Relaxed structures from a DFT study of these cases:
- C on As's site with added H near the interface of Al2O3 on As-terminated In0.5Ga0.5As(001)
- C on As's site near the interface of Al2O3 on As-terminated In0.5Ga0.5As(001)

They can include metastable forms and reference structures, such as a clean host or a free molecule. Learned potentials proposed many of the starting structures, and made any amorphous part.

A periodic cell (Al58As55CGa24H5In24O81), relaxed in r2SCAN:
248
Lattice="11.849 0 0 0 11.7451 0 -0.5169 -0.4714 31.2563" pbc="T T T"
As 0.941 0.74 0.228
As 7.94 2.072 0.235
As 4.139 4.708 0.203
As 8.124 7.739 0.261
As 10.659 4.841 0.404
H 5.247 5.734 0.389
As 0.681 6.507 0.494
As 3.48 9.357 0.635
As 9.609 9.701 0.643
In 11.816 2.76 1.565
In 5.804 8.722 1.558
Ga 2.663 11.472 1.606
Ga 8.53 0.01 1.747
In 5.731 2.949 1.69
Ga 2.634 5.716 1.905
Ga 9.018 5.944 1.865
In 11.704 8.614 1.889
As 4.119 1.307 3.022
As 10.096 1.391 3.113
As 7.402 4.424 3.121
As 4.199 7.193 3.188
As 7.265 10.176 3.215
As 1.43 4.117 3.304
As 1.41 10.137 3.311
As 10.15 7.289 3.523
Ga 8.707 2.839 4.583
Ga 2.862 2.727 4.684
In 5.734 5.728 4.704
Ga 2.827 8.644 4.683
In 11.605 11.629 4.674
In 5.671 11.666 4.65
In 11.737 5.648 4.786
Ga 8.668 8.759 4.775
As 1.44 1.296 6.144
As 7.338 1.371 6.083
As 4.19 4.204 6.171
As 10.048 4.229 6.175
As 1.477 7.186 6.176
As 7.301 7.242 6.18
As 4.145 10.153 6.16
As 10.057 10.189 6.21
Ga 8.69 -0.069 7.6
In 11.701 2.779 7.625
Ga 2.823 5.704 7.609
Ga 8.694 5.758 7.603
In 11.695 8.67 7.618
Ga 2.781 11.587 7.644
In 5.772 2.762 7.661
In 5.735 8.712 7.677
As 4.162 1.295 9.132
As 10.078 1.329 9.088
As 1.471 4.249 9.089
As 7.343 4.292 9.093
As 4.149 7.171 9.092
As 10.068 7.212 9.081
As 1.43 10.127 9.119
As 7.335 10.239 9.097
Ga 8.7 2.801 10.515
In -0.157 5.719 10.512
Ga 8.725 8.768 10.505
In -0.17 -0.132 10.572
Ga 2.832 2.792 10.597
In 5.692 5.682 10.588
Ga 2.788 8.617 10.565
In 5.774 -0.096 10.681
As 7.28 7.293 11.926
As 1.395 1.381 12.031
As 10.141 4.165 12.002
As 1.393 7.156 12.03
As 4.2 10.035 12.02
As 7.357 1.477 12.102
As 10.088 10.163 12.052
As 4.203 4.189 12.154
Ga 8.977 5.999 13.023
Ga 2.817 -0.162 13.334
Ga 8.768 -0.008 13.479
Ga 2.711 5.642 13.499
In -0.171 8.653 13.516
In -0.156 2.767 13.679
In 5.743 8.614 13.654
In 5.941 2.962 13.829
H 7.75 4.842 14.706
As 4.186 1.243 14.806
As 1.443 10.233 14.842
As 9.966 7.102 14.895
As 7.41 10.272 14.883
As 4.082 6.99 14.981
As 10.033 1.378 15.165
As 1.421 4.222 15.18
C 7.136 4.155 15.317
Ga 8.359 2.961 16.33
Ga 2.863 8.766 16.253
Ga 8.73 8.76 16.31
In 5.595 11.476 16.405
Ga 2.793 2.436 16.45
In 5.737 5.466 16.491
In 11.511 5.704 16.527
In -0.147 -0.24 16.616
As 0.734 7.928 17.473
As 6.597 7.859 17.475
H 8.447 0.334 17.696
As 2.075 0.514 17.802
As 7.288 1.304 17.78
As 4.54 3.427 17.831
As 4.661 9.483 17.842
As 10.612 9.418 17.892
As 9.909 4.475 18.239
H 1.053 7.661 18.931
Al 2.969 3.968 19.443
O 9.609 -0.25 19.731
O 1.371 4.68 19.742
Al -0.211 3.763 19.846
O 6.865 5.9 19.832
Al 6.907 7.847 19.889
O -0.022 1.973 19.957
Al 8.626 5.718 19.969
Al 1.547 1.066 20.086
O 6.926 9.628 20.149
Al 7.465 1.74 20.196
O 4.541 0.375 20.285
O 8.756 7.496 20.4
Al 10.394 1.049 20.493
O 9.127 2.33 20.522
Al 8.331 10.663 20.502
O 3.796 5.179 20.551
Al 5.635 10.846 20.635
Al 4.5 2.009 20.672
O 2.708 2.506 20.66
O 6.118 2.812 20.692
Al 5.456 5.758 20.873
O 7.14 0.165 20.971
Al 2.107 5.856 21.037
O 5.438 7.529 21.073
O 1.122 -0.107 21.29
O 2.616 7.533 21.403
O 11.126 3.874 21.582
O 8.726 4.964 21.6
O 0.369 6.401 21.601
Al 9.835 8.246 21.658
O -0.318 8.903 21.843
O 9.115 9.87 21.875
Al 9.323 3.33 22.011
Al 4.13 8.331 21.999
O 4.727 10.05 22.006
O 10.487 0.736 22.274
Al 6.166 3.333 22.446
O 6.222 5.139 22.403
Al 1.067 7.861 22.392
Al 0.64 10.41 22.373
O 4.41 2.665 22.457
O 1.971 4.761 22.485
O 7.785 2.558 22.644
Al 0.172 4.991 22.62
Al 2.699 3.184 22.688
Al 7.911 5.905 22.912
O 9.283 7.163 22.986
O 1.922 9.405 23.035
Al 9.726 10.856 23.21
Al 11.401 1.843 23.33
O 1.229 2.419 23.29
Al 4.785 10.984 23.573
O 5.88 0.748 23.74
O 10.091 3 23.669
O 4.096 7.725 23.705
O 11.399 10.732 23.821
O 8.463 0.023 24.009
Al 7.463 1.481 24.006
O 3.522 0.518 24.104
O 1.227 7.298 24.089
O 7.083 7.068 24.218
O 6.1 3.153 24.301
O 11.434 5.171 24.309
Al 4.623 1.947 24.415
O 8.302 4.858 24.377
O 6.126 10.009 24.362
O 9.05 9.437 24.525
O 3.216 3.294 24.592
Al 8.804 7.716 24.62
Al 2.576 8.568 24.558
Al 5.387 7.186 24.771
O 3.759 9.971 24.843
Al 9.947 4.296 24.891
O -0.041 1.404 25.011
Al 7.708 10.445 24.955
Al 6.668 4.625 25.095
Al 1.524 2.395 25.188
O 5.109 5.481 25.255
Al 0.817 6.068 25.314
Al -0.138 -0.285 25.397
Al 3.012 -0.294 25.661
O 7.89 1.665 25.801
Al 3.597 4.608 25.787
O 2.48 5.901 25.93
O 1.349 10.74 25.934
O 9.565 6.962 25.958
Al 5.311 9.847 25.983
O 4.932 1.968 26.248
O 0.98 3.694 26.22
O 2.448 1.305 26.271
O 5.322 8.088 26.306
O 2.235 8.437 26.318
O 9.854 3.454 26.439
O 10.31 0.031 26.479
Al 9.522 1.662 26.589
O 7.102 10.252 26.592
O 6.812 4.089 26.744
Al 6.546 2.325 26.755
O 0.3 6.696 26.899
O 4.408 11.112 26.871
Al 10.591 7.537 27.236
O 11.144 9.238 27.262
Al 1.137 9.55 27.339
O 3.507 3.851 27.436
Al 3.496 2.032 27.522
Al 2.148 6.977 27.466
Al 1.1 3.653 27.962
Al 5.207 7.613 28.039
Al 10.619 10.812 27.986
O 3.835 6.522 28.243
Al 9.689 3.703 28.289
Al 6.753 4.84 28.339
Al 7.683 10.013 28.256
O 9.373 1.927 28.362
O 6.892 2.018 28.421
O 6.59 6.576 28.42
O 8.398 8.461 28.376
O 0.458 11.121 28.375
O 1.845 2.127 28.605
Al 4.745 11.215 28.636
O 11.35 4.098 28.672
O 1.684 5.283 28.694
O 1.772 8.437 28.659
O 9.043 11.108 28.718
O 8.461 4.904 28.756
O 10.342 6.75 28.831
O 4.702 9.153 28.774
O 4.446 1.335 28.892
Al 3.615 4.884 28.963
O 6.54 11.17 29.008
Al 8.439 6.852 29.09
Al 7.995 0.803 29.198
O 5.418 4.092 29.207
O 2.97 11.031 29.176
Al 1.549 0.455 29.341
Al -0.085 5.723 29.343
Al 3.059 9.268 29.578
Al 5.662 2.349 29.693
H 9.518 9.43 30.47

A periodic cell (Al58As55CGa24H5In24O81), relaxed in r2SCAN:
248
Lattice="11.849 0 0 0 11.7451 0 -0.5169 -0.4714 31.2563" pbc="T T T"
As 0.918 0.745 0.211
As 7.936 2.074 0.243
As 4.128 4.716 0.206
As 8.101 7.746 0.25
As 10.631 4.837 0.405
H 5.236 5.738 0.406
As 0.655 6.505 0.504
As 3.448 9.358 0.634
As 9.581 9.706 0.645
In 11.785 2.756 1.568
In 5.767 8.725 1.57
Ga 2.626 11.474 1.607
In 5.702 2.946 1.696
Ga 8.505 0.008 1.759
Ga 2.606 5.717 1.909
Ga 8.981 5.945 1.86
In 11.669 8.614 1.896
As 4.078 1.314 3.019
As 10.063 1.393 3.12
As 7.361 4.428 3.123
As 4.157 7.197 3.193
As 7.227 10.182 3.218
As 1.394 4.121 3.303
As 1.369 10.144 3.311
As 10.105 7.292 3.52
Ga 8.664 2.84 4.588
In 5.627 -0.069 4.65
Ga 2.82 2.734 4.69
In 5.682 5.727 4.712
Ga 2.778 8.648 4.687
In 11.56 11.626 4.686
In 11.687 5.647 4.783
Ga 8.621 8.758 4.78
As 1.389 1.31 6.14
As 7.29 1.376 6.089
As 4.126 4.218 6.185
As 9.987 4.241 6.17
As 1.412 7.197 6.173
As 7.248 7.245 6.18
As 4.094 10.167 6.15
As 10.001 10.191 6.217
Ga 8.63 -0.075 7.619
In 11.638 2.791 7.614
Ga 2.736 5.715 7.622
Ga 8.629 5.761 7.618
In 11.623 8.661 7.632
Ga 2.729 11.602 7.634
In 5.736 2.792 7.661
In 5.682 8.73 7.668
As 4.106 1.325 9.105
As 10.019 1.347 9.082
As 1.338 4.294 9.101
As 7.295 4.304 9.12
As 4.075 7.203 9.067
As 9.993 7.215 9.101
As 1.363 10.146 9.1
As 7.289 10.214 9.12
Ga 2.733 2.823 10.528
Ga 2.712 8.642 10.544
In 5.721 -0.074 10.641
In 11.609 -0.123 10.555
Ga 8.698 2.831 10.554
In 11.521 5.698 10.602
In 5.643 5.765 10.569
Ga 8.638 8.713 10.576
As 1.331 1.405 11.99
As 4.08 4.254 12.041
As 1.295 7.19 11.997
As 7.242 7.237 12.014
As 4.12 10.096 11.977
As 7.309 1.483 12.077
As 9.932 4.257 12.139
As 10.028 10.184 12.056
Ga 2.763 -0.105 13.308
Ga 2.647 5.707 13.437
Ga 8.679 -0.011 13.476
In 11.568 8.63 13.519
In -0.189 2.872 13.577
In 5.866 3.097 13.63
Ga 8.305 5.617 13.562
In 5.689 8.678 13.555
As 4.175 1.337 14.72
C 7.072 4.581 14.765
As 1.422 10.212 14.793
As 3.999 7.112 14.898
As 9.838 7.086 14.855
As 7.398 10.258 14.891
As 10.198 1.303 15.136
As 1.413 4.254 15.119
H 7.753 3.947 15.365
In 5.734 5.634 16.219
In 5.548 -0.231 16.279
Ga 2.855 8.824 16.257
Ga 8.76 8.759 16.334
Ga 2.849 2.535 16.408
In 11.53 5.804 16.366
In -0.016 11.459 16.632
Ga 9.131 2.568 16.92
As 6.593 7.907 17.457
As 0.733 7.957 17.484
As 4.62 3.599 17.689
H 8.264 0.199 17.783
As 2.173 0.589 17.773
As 7.244 1.339 17.81
As 4.691 9.563 17.832
As 10.639 9.455 17.931
As 10.07 4.531 18.249
H 1.04 7.599 18.925
Al 3.07 3.974 19.391
O 9.638 -0.219 19.724
O 1.457 4.672 19.739
O 6.909 5.882 19.807
Al -0.097 3.751 19.874
Al 6.944 7.837 19.858
O 0.033 1.968 19.951
Al 8.651 5.694 19.978
Al 1.614 1.061 20.058
O 6.981 9.614 20.142
Al 7.494 1.734 20.238
O 4.576 0.352 20.312
O 8.813 7.469 20.371
Al 10.444 1.056 20.501
O 9.169 2.341 20.517
Al 8.377 10.662 20.489
O 2.789 2.502 20.589
O 3.859 5.163 20.556
Al 5.676 10.818 20.626
O 6.121 2.795 20.712
Al 4.522 1.965 20.755
Al 5.508 5.749 20.858
O 7.176 0.147 20.98
Al 2.172 5.841 21.028
O 5.492 7.518 21.061
O 1.169 -0.106 21.27
O 2.671 7.522 21.393
O 11.184 3.873 21.587
O 8.772 4.956 21.604
O 0.419 6.395 21.58
Al 9.883 8.238 21.633
O -0.27 8.898 21.823
O 9.168 9.866 21.856
Al 9.37 3.324 22.017
Al 4.184 8.315 21.995
O 4.777 10.031 22.008
O 10.532 0.749 22.275
O 6.268 5.136 22.394
Al 1.118 7.861 22.366
Al 0.684 10.411 22.356
O 4.429 2.66 22.493
Al 6.199 3.336 22.458
O 2.019 4.777 22.498
O 7.82 2.549 22.631
Al 0.218 5.005 22.625
Al 2.745 3.222 22.772
Al 7.948 5.903 22.916
O 9.314 7.166 22.969
O 1.967 9.406 23.017
Al 9.76 10.84 23.21
Al 11.444 1.849 23.336
O 1.271 2.431 23.306
Al 4.823 10.977 23.571
O 5.918 0.748 23.738
O 10.131 3.006 23.674
O 4.137 7.718 23.703
O 11.437 10.725 23.807
O 8.503 0.024 24.001
Al 7.501 1.479 24.007
O 3.562 0.514 24.111
O 1.264 7.303 24.068
O 7.12 7.068 24.214
O 6.141 3.154 24.303
O -0.378 5.178 24.31
Al 4.664 1.938 24.433
O 8.336 4.856 24.38
O 6.165 10.01 24.364
Al 2.612 8.57 24.548
O 9.086 9.441 24.512
O 3.252 3.301 24.619
Al 8.84 7.719 24.607
Al 5.425 7.186 24.776
O 3.797 9.967 24.84
Al 9.985 4.302 24.902
O -0.004 1.39 25.008
Al 7.746 10.451 24.955
Al 6.706 4.622 25.109
Al 1.547 2.383 25.215
O 5.145 5.481 25.262
Al 0.843 6.099 25.307
Al -0.11 -0.298 25.391
Al 3.047 -0.302 25.665
O 7.92 1.66 25.802
Al 3.632 4.618 25.81
O 2.497 5.894 25.929
O 9.6 6.962 25.941
O 1.382 10.732 25.922
Al 5.35 9.847 25.985
O 0.995 3.672 26.242
O 2.485 1.295 26.28
O 4.966 1.966 26.255
O 5.356 8.089 26.309
O 2.264 8.429 26.307
O 9.881 3.454 26.447
O 10.338 0.031 26.475
Al 9.55 1.661 26.6
O 7.141 10.253 26.59
Al 6.58 2.318 26.767
O 6.84 4.082 26.754
O 0.32 6.711 26.889
O 4.441 11.104 26.873
Al 10.607 7.542 27.236
O 11.168 9.243 27.252
Al 1.164 9.546 27.33
O 3.537 3.852 27.448
Al 3.522 2.032 27.536
Al 2.166 6.973 27.47
Al 1.118 3.652 27.979
Al 5.226 7.613 28.044
Al 10.649 10.815 27.987
O 3.856 6.517 28.238
Al 9.711 3.7 28.306
Al 6.774 4.839 28.349
Al 7.717 10.009 28.256
O 9.4 1.924 28.369
O 6.921 2.012 28.431
O 6.61 6.575 28.416
O 8.435 8.453 28.355
O 0.491 11.121 28.362
O 1.874 2.127 28.613
O 1.795 8.437 28.65
Al 4.771 11.209 28.643
O 11.371 4.095 28.69
O 1.698 5.293 28.693
O 9.073 11.107 28.718
O 8.483 4.907 28.757
O 10.364 6.748 28.826
O 4.719 9.15 28.78
O 4.477 1.33 28.895
Al 3.638 4.885 28.977
O 6.568 11.158 29.008
Al 8.461 6.853 29.095
Al 8.02 0.796 29.214
O 5.443 4.091 29.219
O 2.994 11.034 29.178
Al 1.569 0.454 29.346
Al -0.07 5.724 29.358
Al 3.073 9.271 29.583
Al 5.689 2.346 29.705
H 9.498 9.445 30.476

A periodic cell (Al58As55CGa24H5In24O81, charge -1, net moment 1 μB), relaxed in r2SCAN:
248
Lattice="11.849 0 0 0 11.7451 0 -0.5169 -0.4714 31.2563" pbc="T T T"
As 0.91 0.7 0.2
As 7.95 2.055 0.242
As 4.126 4.677 0.202
As 8.099 7.72 0.238
As 10.61 4.769 0.394
H 5.232 5.694 0.436
As 0.633 6.444 0.511
As 3.431 9.303 0.623
As 9.583 9.672 0.64
In 11.769 2.697 1.571
In 5.751 8.682 1.567
Ga 2.61 11.415 1.604
In 5.696 2.887 1.688
Ga 8.498 11.712 1.75
Ga 8.969 5.887 1.847
Ga 2.595 5.657 1.906
In 11.656 8.556 1.9
As 4.071 1.249 3.012
As 10.056 1.331 3.124
As 7.351 4.367 3.121
As 4.148 7.138 3.188
As 7.225 10.128 3.209
As 1.386 4.059 3.3
As 1.358 10.083 3.312
As 10.091 7.225 3.514
Ga 8.653 2.769 4.593
Ga 2.81 2.664 4.687
In 5.668 5.66 4.71
Ga 2.768 8.581 4.689
In 5.619 11.608 4.65
In 11.546 11.557 4.694
In 11.677 5.581 4.785
Ga 8.607 8.687 4.78
As 1.382 1.237 6.138
As 7.286 1.294 6.095
As 4.091 10.089 6.148
As 4.12 4.141 6.18
As 9.986 4.161 6.168
As 1.408 7.122 6.175
As 7.24 7.169 6.177
As 9.993 10.11 6.217
In 11.635 2.711 7.627
Ga 2.733 5.633 7.63
Ga 8.621 5.672 7.615
In 11.614 8.581 7.641
Ga 2.72 11.52 7.632
Ga 8.622 11.574 7.636
In 5.725 2.708 7.664
In 5.671 8.642 7.675
As 4.097 1.234 9.098
As 10.017 1.257 9.083
As 1.345 4.209 9.11
As 7.283 4.223 9.113
As 4.079 7.108 9.081
As 9.99 7.111 9.092
As 1.365 10.057 9.1
As 7.286 10.101 9.133
Ga 2.742 2.732 10.546
Ga 8.678 2.74 10.548
In 11.529 5.62 10.614
In 5.646 5.671 10.603
Ga 2.711 8.549 10.558
Ga 8.625 8.566 10.596
In 11.613 11.531 10.564
In 5.703 11.565 10.634
As 1.345 1.312 11.993
As 7.294 1.369 12.043
As 1.315 7.09 12.02
As 4.125 9.986 11.991
As 10.024 10.05 12.012
As 4.099 4.145 12.074
As 9.947 4.15 12.113
As 7.261 7.075 12.084
Ga 2.773 -0.199 13.319
Ga 8.715 -0.116 13.414
Ga 2.657 5.593 13.478
In 11.572 8.549 13.518
In 11.61 2.716 13.58
Ga 8.349 5.396 13.646
In 5.694 8.563 13.582
In 5.885 2.945 13.672
As 4.178 1.216 14.765
As 9.838 6.992 14.845
As 1.388 10.172 14.8
C 7.215 4.281 14.905
As 4.021 6.989 14.945
As 7.378 10.192 14.854
As 9.984 1.28 15.037
As 1.369 4.149 15.118
Ga 8.338 3.013 15.986
Ga 2.862 8.788 16.249
In 5.818 5.483 16.253
Ga 8.738 8.69 16.284
Ga 2.812 2.438 16.415
In -0.257 5.824 16.375
In 5.62 11.467 16.37
In -0.168 -0.24 16.55
H 9.297 3.742 17.226
As 6.607 7.836 17.472
As 0.737 8.001 17.486
H 8.47 0.476 17.574
As 7.278 1.419 17.639
As 4.58 3.504 17.721
As 2.065 0.514 17.753
As 4.683 9.481 17.831
As 10.589 9.447 17.863
As 10.19 4.873 18.432
H 0.995 7.609 18.927
Al 3.085 4.036 19.41
O 9.668 -0.124 19.726
O 1.502 4.759 19.777
O 0.041 2.097 19.888
Al -0.072 3.886 19.934
O 6.978 5.944 19.87
Al 6.961 7.899 19.887
Al 1.588 1.128 20.028
Al 7.489 1.833 20.061
Al 8.731 5.838 20.077
O 6.983 9.686 20.121
O 4.559 0.408 20.287
Al 10.421 1.24 20.387
Al 8.382 10.742 20.43
O 9.129 2.485 20.464
O 8.777 7.614 20.495
O 2.78 2.554 20.589
O 3.902 5.222 20.56
Al 5.683 10.897 20.593
Al 4.536 2.037 20.685
O 6.149 2.857 20.684
O 7.187 0.252 20.864
Al 5.554 5.793 20.878
Al 2.216 5.906 21.054
O 5.517 7.565 21.087
O 1.102 -0.019 21.251
O 2.683 7.595 21.399
O 0.45 6.429 21.611
O 11.266 3.836 21.697
O 8.831 5.029 21.675
Al 9.837 8.369 21.761
O -0.284 8.946 21.836
O 9.163 10.034 21.884
Al 4.207 8.375 21.991
O 4.798 10.095 21.991
Al 9.357 3.366 22.055
O 10.491 1.023 22.21
Al 0.682 10.466 22.324
Al 6.224 3.351 22.448
O 6.288 5.16 22.414
Al 1.115 7.919 22.364
O 4.459 2.699 22.462
O 2.083 4.849 22.53
O 7.84 2.575 22.664
Al 0.274 5.057 22.673
Al 2.796 3.278 22.76
Al 7.944 5.949 22.951
O 9.292 7.235 23.05
O 1.958 9.479 23.008
Al 9.813 11.249 22.981
Al -0.385 2.088 23.295
O 1.325 2.509 23.311
Al 4.85 11.023 23.561
O 5.937 0.785 23.736
O 10.106 3.14 23.747
O 4.136 7.772 23.701
O 11.383 10.868 23.7
O 8.526 0.039 24.013
Al 7.513 1.51 24.034
O 3.577 0.558 24.105
O 1.274 7.381 24.074
O 6.138 3.187 24.309
O -0.328 5.24 24.344
O 7.092 7.069 24.275
Al 4.681 1.974 24.434
O 8.31 4.909 24.411
O 6.186 10.046 24.353
Al 2.618 8.638 24.534
O 3.287 3.331 24.625
Al 8.82 7.661 24.73
Al 5.398 7.221 24.796
O 9.079 9.337 24.807
O 3.811 10.016 24.821
O -0.009 1.474 24.946
Al 9.975 4.465 24.98
Al 7.792 10.425 24.956
Al 6.681 4.667 25.11
Al 1.566 2.417 25.206
Al -0.129 -0.218 25.31
O 5.118 5.517 25.279
Al 0.863 6.185 25.317
Al 3.038 -0.27 25.645
O 7.94 1.704 25.81
Al 3.619 4.642 25.823
O 1.347 10.763 25.85
O 2.504 5.938 25.941
O 9.66 6.763 25.964
Al 5.362 9.901 25.975
O 2.483 1.316 26.279
O 4.979 1.973 26.261
O 1.034 3.686 26.262
O 5.341 8.14 26.319
O 2.278 8.481 26.297
O 10.373 0.101 26.457
O 9.886 3.524 26.484
Al 9.576 1.729 26.592
O 7.105 10.335 26.591
Al 6.59 2.35 26.768
O 6.822 4.117 26.757
O 0.348 6.758 26.917
O 4.409 11.12 26.882
Al 10.605 7.542 27.244
O 11.163 9.25 27.241
Al 1.154 9.58 27.296
Al 3.535 2.043 27.533
O 3.552 3.869 27.458
Al 2.185 7.025 27.472
Al 10.663 10.843 27.938
Al 1.133 3.661 27.994
Al 5.227 7.649 28.047
Al 7.73 10.026 28.222
Al 9.719 3.73 28.335
Al 6.773 4.87 28.35
O 3.86 6.548 28.25
O 8.454 8.456 28.292
O 0.513 11.135 28.329
O 9.413 1.949 28.372
O 6.934 2.037 28.433
O 6.609 6.607 28.41
O 1.887 2.134 28.626
O 1.801 8.48 28.634
Al 4.782 11.223 28.646
O -0.462 4.114 28.706
O 1.716 5.302 28.712
O 9.089 11.119 28.685
O 8.48 4.938 28.765
O 10.378 6.764 28.845
O 4.724 9.178 28.8
O 4.493 1.348 28.894
Al 3.64 4.907 28.982
O 6.585 11.168 29.013
Al 8.466 6.871 29.087
Al 8.034 0.807 29.197
O 5.453 4.117 29.233
O 3.011 11.06 29.215
Al 1.575 0.46 29.345
Al -0.044 5.744 29.356
Al 3.073 9.295 29.587
Al 5.7 2.367 29.705
H 9.503 9.417 30.471

A periodic cell (Al58As55CGa24H5In24O81, charge -1, net moment 1 μB), relaxed in r2SCAN:
248
Lattice="11.849 0 0 0 11.7451 0 -0.5169 -0.4714 31.2563" pbc="T T T"
As 4.034 4.718 0.129
As 0.975 0.651 0.253
As 8.17 7.644 0.284
As 8.432 1.794 0.404
As 10.635 4.69 0.413
H 5.243 5.596 0.401
As 0.632 6.39 0.508
As 3.538 9.317 0.616
As 9.701 9.557 0.668
In 5.977 2.688 1.325
In 11.793 2.63 1.607
In 5.853 8.65 1.555
Ga 2.739 11.427 1.626
Ga 8.736 11.576 1.826
Ga 2.628 5.665 1.88
Ga 9.025 5.795 1.89
In 11.762 8.496 1.919
As 4.256 1.278 2.925
As 7.395 4.225 3.037
As 4.229 7.112 3.169
As 7.334 10.068 3.236
As 10.21 1.242 3.261
As 1.463 4.031 3.282
As 1.473 10.044 3.311
As 10.175 7.167 3.522
Ga 2.953 2.648 4.61
Ga 8.738 2.723 4.584
In 5.774 5.584 4.619
In 5.712 11.596 4.601
Ga 2.878 8.554 4.682
In -0.079 5.537 4.784
Ga 8.695 8.628 4.783
In 11.716 11.492 4.772
As 1.549 1.227 6.136
As 7.372 1.252 6.097
As 7.318 7.095 6.148
As 4.198 10.08 6.139
As 4.227 4.122 6.151
As 10.068 4.129 6.173
As 1.505 7.094 6.169
As 10.089 10.054 6.228
In -0.101 2.678 7.585
In 5.817 2.685 7.635
Ga 2.843 5.608 7.594
Ga 8.708 5.644 7.601
In 11.715 8.545 7.635
In 5.771 8.601 7.625
Ga 2.845 11.508 7.634
Ga 8.717 11.536 7.615
As 4.205 1.23 9.116
As 10.118 1.23 9.054
As 1.464 4.179 9.082
As 7.363 4.199 9.11
As 4.171 7.096 9.066
As 10.07 7.095 9.089
As 1.463 10.041 9.095
As 7.373 10.058 9.114
Ga 2.849 2.73 10.547
Ga 8.77 2.707 10.5
In 11.648 5.603 10.539
Ga 2.806 8.535 10.538
In -0.148 11.515 10.542
In 5.732 5.665 10.582
Ga 8.711 8.554 10.585
In 5.797 11.525 10.604
As 1.439 1.3 11.975
As 7.389 1.335 12.013
As 10.096 4.107 12.032
As 1.384 7.081 11.993
As 4.215 9.969 11.997
As 10.105 10.049 12.016
As 4.189 4.168 12.105
As 7.363 7.042 12.086
Ga 2.863 -0.195 13.303
Ga 8.79 -0.123 13.409
In -0.133 2.707 13.549
Ga 8.577 5.36 13.534
Ga 2.665 5.575 13.474
In -0.193 8.536 13.5
In 6.006 2.922 13.619
In 5.819 8.566 13.566
As 4.231 1.269 14.746
C 7.517 4.156 14.777
As 9.937 6.984 14.839
As 1.394 10.238 14.769
As 3.938 7.151 14.869
As 7.431 10.219 14.881
As 10.109 1.267 15.047
As 1.35 4.202 15.138
H 6.938 4.835 15.426
Ga 8.471 2.892 15.97
Ga 8.838 8.706 16.23
Ga 2.772 2.485 16.332
Ga 2.808 8.908 16.258
In 5.661 -0.202 16.359
In 11.489 5.745 16.541
In -0.118 -0.25 16.583
In 5.043 5.949 16.86
As 0.748 7.965 17.49
As 6.551 7.993 17.526
H 8.476 0.488 17.657
As 2.099 0.567 17.747
As 7.33 1.48 17.668
As 4.533 3.553 17.698
As 10.621 9.434 17.888
As 4.638 9.635 17.856
As 9.939 4.529 18.288
H 1.077 7.711 18.949
Al 3.008 3.992 19.429
O 9.615 -0.171 19.707
O 1.413 4.717 19.746
O 6.895 5.95 19.849
O -0.011 2.033 19.937
Al -0.187 3.829 19.858
Al 6.921 7.892 19.922
Al 1.556 1.111 20.034
Al 8.664 5.775 19.993
Al 7.444 1.83 20.125
O 6.944 9.672 20.173
O 4.509 0.393 20.314
O 8.762 7.561 20.415
Al 10.39 1.132 20.476
O 9.101 2.398 20.525
O 2.759 2.52 20.528
O 3.827 5.218 20.531
Al 8.339 10.739 20.477
Al 5.631 10.875 20.611
O 6.065 2.836 20.706
Al 4.468 1.993 20.8
O 7.125 0.242 20.87
Al 5.479 5.802 20.881
Al 2.129 5.899 21.022
O 5.449 7.571 21.086
O 1.128 -0.05 21.26
O 2.633 7.579 21.385
O 11.152 3.895 21.61
O 8.745 5.026 21.637
O 0.382 6.446 21.575
Al 9.829 8.325 21.669
O -0.315 8.958 21.817
O 9.122 9.963 21.865
Al 9.313 3.377 22.029
Al 4.138 8.378 22.005
O 4.743 10.093 22.012
O 10.49 0.828 22.262
O 6.221 5.181 22.41
Al 1.074 7.92 22.355
Al 0.637 10.472 22.35
O 4.371 2.737 22.493
Al 6.159 3.382 22.462
O 1.991 4.852 22.505
Al 0.174 5.058 22.621
O 7.777 2.622 22.67
Al 2.724 3.324 22.863
Al 7.909 5.962 22.946
O 9.285 7.237 22.996
O 1.928 9.466 23.004
Al 9.711 10.951 23.209
Al 11.408 1.935 23.317
O 1.242 2.517 23.325
Al 4.784 11.042 23.576
O 5.872 0.818 23.735
O 10.08 3.064 23.69
O 4.092 7.766 23.707
O 11.389 10.788 23.796
O 8.464 0.128 24.032
O 3.526 0.582 24.126
Al 7.435 1.574 24.062
O 1.219 7.37 24.054
O 7.076 7.156 24.189
O 6.093 3.196 24.315
O 11.421 5.24 24.305
O 8.282 4.919 24.422
O 6.13 10.097 24.372
Al 4.634 1.991 24.487
Al 2.568 8.629 24.546
O 9.038 9.531 24.511
Al 8.785 7.809 24.616
O 3.235 3.37 24.655
Al 5.39 7.229 24.771
O 3.755 10.024 24.83
Al 9.942 4.353 24.917
O -0.041 1.438 24.981
Al 7.707 10.54 24.976
Al 1.483 2.431 25.23
Al 6.67 4.627 25.164
O 5.128 5.528 25.295
Al 0.796 6.166 25.289
Al -0.159 -0.24 25.385
Al 3.002 -0.248 25.668
Al 3.595 4.691 25.845
O 7.82 1.684 25.889
O 2.449 5.958 25.906
O 1.336 10.793 25.915
O 9.524 7.053 25.96
Al 5.312 9.901 25.986
O 0.931 3.731 26.233
O 2.439 1.354 26.279
O 4.93 2.037 26.307
O 5.321 8.143 26.291
O 2.218 8.496 26.302
O 10.298 0.099 26.473
O 9.824 3.496 26.455
Al 9.479 1.709 26.624
O 7.097 10.296 26.602
O 6.807 4.095 26.806
Al 6.522 2.337 26.934
O 0.266 6.79 26.852
O 4.401 11.166 26.862
Al 10.565 7.607 27.236
O 11.125 9.307 27.249
Al 1.12 9.613 27.334
O 3.431 3.918 27.468
Al 2.107 7.036 27.461
Al 3.442 2.098 27.552
Al 1.083 3.724 27.97
Al 5.195 7.668 28.024
Al 10.606 10.875 27.986
O 3.807 6.593 28.195
Al 9.667 3.746 28.335
Al 7.671 10.069 28.274
O 9.328 1.979 28.378
Al 6.733 4.901 28.378
O 6.576 6.636 28.408
O 8.381 8.513 28.399
O 0.449 11.185 28.355
O 6.844 2.116 28.64
O 1.801 2.176 28.615
O 1.75 8.499 28.647
Al 4.727 11.274 28.636
O 11.331 4.153 28.679
O 1.628 5.401 28.654
O 4.695 9.21 28.748
O 9.033 11.154 28.707
O 8.448 4.967 28.772
O 10.338 6.808 28.826
O 4.402 1.386 28.88
Al 3.575 4.994 28.994
O 6.519 11.234 29.009
Al 8.43 6.902 29.109
O 5.348 4.207 29.187
O 2.957 11.069 29.17
Al 7.992 0.835 29.298
Al 1.533 0.493 29.363
Al -0.107 5.776 29.363
Al 3.056 9.306 29.573
Al 5.474 2.484 29.804
H 9.568 9.363 30.495
